{"compound": "transition state of the first step of aqueous silicon–nitrogen bond cleavage by H2PO4⁻ in the silicon nitride model compound Si(NH2)F2–NHSiH3", "system": "3 further explicit waters, etchant at 1 mol/L, associative path; at this point: Si-O forms and H transfer", "method": "B3LYP-D4/C-PCM", "internuclear distance of the scissile Si–N bond to the leaving group [Å]": 1.696, "magnitude of the imaginary frequency ν‡ [cm-1]": 137, "Si-O distance (forming bond) [Å]": 2.311, "angle between the incoming and leaving groups at the reaction center [°]": 81}
{"compound": "transition state of the first step of aqueous silicon–nitrogen bond cleavage by OH⁻ in the silicon nitride model compound SiF3–NHSiH3", "system": "1 further explicit water, etchant at 1 mol/L, associative path; at this point: Si-O forms and 2 H transfers", "method": "B3LYP-D4/C-PCM", "internuclear distance of the scissile Si–N bond to the leaving group [Å]": 1.658, "magnitude of the imaginary frequency ν‡ [cm-1]": 67, "Si-O distance (forming bond) [Å]": 2.920, "angle between the incoming and leaving groups at the reaction center [°]": 81}